- bare (110)-oriented molybdenum surface, surface Mo atom (bonded to H and 10 Mo, and to Si of the adsorbate; level with the adsorbate-free surface's top heavy atom; one of 2 alike) beside reacted SiH2(NHtBu)2 (split into C8H21N2Si (on Mo) and H (on Mo)), coverage 0.65 × 10¹⁴ cm⁻²: r2SCAN ΔSCF on r2SCAN+rVV10 geometries (remark: its lab check passed, but had no case like this; other products may be lower) Mo 3d5/2 binding energy (referenced to the Fermi level, calibrated to one measured line) 227.52 eV, Mo 3d5/2 binding energy shift relative to the substrate peak -0.38 eV, Mo 3d5/2 core-level shift excluding final-state screening, relative to the same line of the substrate -0.33 eV, Mo 3d5/2 XPS shift due to final-state effects, measured from the substrate's own peak -0.05 eV